DFT results

GdY3Cu2O8 (space group Amm2) (-2% uniaxial strain along [010]) was studied in DFT-r2SCAN, where its net spin moment equals 0.5 μB/atom.
SnGeSi4C4 (space group Cm) (-1.2% biaxial strain in the (010) plane) was studied in DFT-r2SCAN, where its theoretical E_g equals 0.0 eV.
Within DFT-r2SCAN, Cd2SnPbP3As (space group P1) is found to have a mass density of 5.530 g/cc, a mean nearest-neighbour distance of 2.562 Å, a unit-cell parameter a of 6.006 Å, a unit-cell edge length b of 6.040 Å, a lattice constant c of 7.308 Å and an average distance from the As site to its 4 nearest neighbors of 2.658 Å.
Within DFT-r2SCAN, MgNi2O5 (space group Cmcm) (spins alternating (110) planes) is found to have an atomic volume of 13 Å³/atom.
Within LAK, BaNiS2O8 (space group R-3) is found to have a heat of formation of -2.1 eV per atom.
Within DFT-PBEsol, Nb2TiTaC4 (space group P3m1) is found to have a heat of formation of -0.2 eV per atom.
Within DFT-HSE06, Sc6C (space group P-31m) is found to have a bulk modulus B_0 of 60 GPa.
SrCuOF (space group P4/nmm) was studied in HSEsol, where its theoretical E_g equals 1.6 eV.
Within GFN1-xTB (tight binding), Ga3Al2As5 (space group I-4m2) (+2% biaxial strain in the (001) plane, other dimensions held) is found to have an elastic strain energy of 7.057 meV/atom and an average of the two in-plane principal stresses (tension taken as positive) of 2.308 GPa.
Within PET-OMAD-S (machine-learned potential), Cu2GeP2 (space group I-42d) is found to have a lowest optical phonon frequency at Γ (imaginary shown as negative) of -81.42 cm-1.
C4H9NO4Se (space group Pc) was studied in HSE06+D3, where its theoretical E_g equals 5.2 eV.
HfZr2Pt2NiAl3 (space group Amm2) was studied in DFT-PBEsol, where its atomic volume equals 17 Å³/atom.
Within DFT-PBEsol, Hg2Cd3Se3Te2 (space group Cm) is found to have a heat of formation of -0.4 eV per atom.
V7Ni (space group Im-3m) was studied in MEAM (force field) (remark: without LO-TO splitting), where its top zone-centre optical mode equals 329 cm-1.
AlAsO4 (space group C2221) (-3% biaxial strain in the (001) plane, other dimensions held) was studied in DFT-PBEsol, where its m_h* (harmonic average over directions) equals 2.565 m0, its elastic strain energy equals 4.423 meV/atom and its average of the two in-plane principal stresses (tension taken as positive) equals -1.225 GPa.
Within PET-OMAD-S (machine-learned potential), Nb4GaC3 (space group P63/mmc) is found to have a heat of formation of -0.6 eV per atom.